Calculated properties

[r2SCAN-D4/SMD//B3LYP-D4 with no outer waters] reaction [FeCl(H₂O)₅]²⁺(aq) + Cl⁻(aq) ⇌ [FeCl₂(H₂O)₄]⁺(aq) + H₂O (remark: the same calculation in ωB97M-V/SMD missed its lab check; the method's mean absolute error on like measurements is 8.8 log units): log10 of the binding constant at 25 °C = 12.9
[ωB97X-D3(BJ)] prereaction complex for SiCl₃(CH₂CH₂CH₃)(g) + Si(O)(OSiH₃)₃(g) → SiCl₃(CH₂CH₂CH₂)(g) + Si(OH)(OSiH₃)₃(g), doublet; second reactant: a molecular model of a non-bridging oxygen, which is an Si-O radical; surface modeled: silica: entropy at 298 K and 1 bar relative to the separated reactants = -206.2 J/(mol K), total Hirshfeld charge on the first reactant's atoms = 0.11 e, net spin population on the first reactant's atoms = 0.04
[LAK on r2SCAN geometries] amorphous In-Ga-Zn oxide (In:Ga:Zn = 1:3:6), O atom (bonded to 1 Ga and 2 Zn; 3.81 Å from the defect) at interstitial H (charge +1; as a hydroxyl; nearest metals Ga at 2.4 Å, Zn at 2.6 Å, Zn at 2.7 Å, Zn at 2.8 Å and Ga at 3.2 Å) (remark: such values missed their lab check; a learned potential made the glass): quadrupole coupling C_Q of ¹⁷O = 2.24 MHz
[r2SCAN] O-vacancy defect close to the Al₂O₃ (amorphous)/ZnO(112̄0) heterointerface, 1.7 Å into the amorphous Al2O3 from interface 1, total charge +1, reaction: H in the O vacancy → the vacancy + H on a nearby anion (remark: one path at one site in one model; not checked against measurements): forward barrier = 2.21 eV, reverse barrier = 0.20 eV, reaction energy (final less initial state) = 2.01 eV
[LDA] Ce-doped tetragonal Hf₀.₂₅Zr₀.₇₅O₂ (P42/nmc) with 3.12% of the cation sites substituted, stress-free, Zr₂₄Hf₇CeO₆₄ SQS supercell, one configuration: shortest edge of the pseudocubic cell = 5.036 Å, middle edge of the pseudocubic cell = 5.037 Å, longest edge of the pseudocubic cell = 5.116 Å
[LAK + Boltzmann transport with a constant mean free path] Mo₃CoB₃ in No. 63, crystal structure from r²SCAN, cell edges a, b, c in order of increasing length (remark: the same calculation in r2SCAN missed its lab check; a component's sign depends on the scattering that is assumed): ordinary weak-field Hall coefficient at 295 K (negative if electron-like) (field along a) = 0.931 ×10⁻¹⁰ m³/C, ordinary weak-field Hall coefficient at 295 K (negative if electron-like) (field along b) = -0.117 ×10⁻¹⁰ m³/C, ordinary weak-field Hall coefficient at 295 K (negative if electron-like) (field along c) = -3.07 ×10⁻¹⁰ m³/C, ordinary weak-field Hall coefficient at 295 K (negative if electron-like) (averaged over directions) = -0.751 ×10⁻¹⁰ m³/C
[transition-state theory on ωB97M-V//r2SCAN+rVV10] hydroxylated m-ZrO₂(1̄11) slab carrying 4.5 bridging OH per nm², bis(ethylcyclopentadienyl)ruthenium adsorbed on a full inhibitor layer of ethanol (bound by EtOH + OH* → C2H5O* + H2O; 4.5 per nm²), less one molecule per cell,, 1.33 nm² supercell, gas pressure 10 Pa (remark: not checked against measurements; with estimated vibrations): log10 of the equilibrium fractional coverage by the intact molecule, ignoring reactions (250 °C) = -5.0
[HSE06-D3(BJ)//r2SCAN+rVV10] OH-functionalized amorphous SiO₂ at 4.1 OH/nm², etch step (*O)2SiF2 + COF2(g) → (*O)SiF3 + *OCOF (COF2 breaking the Si-O back bond; once the site has reacted with 1 HF), 1.45 nm² slab cell, reaction at the Si with starting bonds of 1.57 and 1.58 Å to F and 1.59 and 1.61 Å to O, of which the 1.61 Å one is cleaved (remark: not checked against measurements; one patch of a glass that a learned potential made; one site of one small amorphous model; the surface is metastable, as it has a lower form): adsorption energy before reaction (negative if bound) = -0.53 eV, reaction energy (from the separated reactants to the product) = -0.50 eV, reaction energy (from the separated reactants to the product, at the best site found) = -0.78 eV
[transition-state theory on r2SCAN+rVV10] W(110) (clean surface), reaction Hf(MeCp)2Me(OMe) → Hf(MeCp)2(OMe)* + Me* (Hf(MeCp)2Me(OMe) = methoxo(methyl)bis(methylcyclopentadienyl)hafnium) at a full inhibitor layer of butylphosphonic acid (bound by BuPO3H2 → PC4H10O3* + ½ H2; 5.4 per nm²), less one molecule per cell,, 1.48 nm² supercell, gas pressure 10 Pa (remark: not checked against measurements; from a constrained structure, not a true saddle; the final products' energy is unknown; the inhibitors move aside, over an unknown barrier; the reference layer relaxed to a lower form; with estimated vibrations): log10 of the net rate per site in s⁻¹, ignoring competing reactions (150 °C) = -72.1, log10 of the net rate per site in s⁻¹, ignoring competing reactions (250 °C) = -59.4, log10 of the net rate per site in s⁻¹, ignoring competing reactions (350 °C) = -50.6
[r2SCAN+rVV10] Mg-doped m-HfO₂ (P21/c), 3.12 cat% Mg, with 1.56% compensating O vacancies, epitaxially strained to the (111) plane of the polar phase at +2% biaxial strain, in its own lowest-energy orientation, single Hf₃₁MgO₆₃ SQS: density = 10.274 g/cm³, effective polar phonon frequency = 339 cm-1
[r2SCAN-D4//ωB97X-D3(BJ)] post-reaction complex of the gas-phase protolysis RhCl(CO)₂ + HI → RhI(CO)₂ + HCl, calculated as a singlet (remark: not checked against measurements): enthalpy at 298 K relative to the separated reactants = -101.5 kJ/mol
[r2SCAN + Boltzmann transport with electron-phonon scattering] zirconium monobromide (ZrBr) in No. 166 (remark: this method missed its lab check on Hall coefficients for a constant mean free path; without dispersion, so weakly bound layers or chains may lie too far apart; its Fermi surface is small, so slight doping could change this greatly; it has a gap, or nearly one, in some functional, so may be no metal; so anisotropic that a polycrystal's value can lie far from the mean; numerically unsure, as it hardly conducts in one direction; may not be converged): ordinary weak-field Hall coefficient at 295 K (negative if electron-like) (field along a) = 285 ×10⁻¹⁰ m³/C, ordinary weak-field Hall coefficient at 295 K (negative if electron-like) (field along c) = 598 ×10⁻¹⁰ m³/C, ordinary weak-field Hall coefficient at 295 K (negative if electron-like) (averaged over directions) = 389 ×10⁻¹⁰ m³/C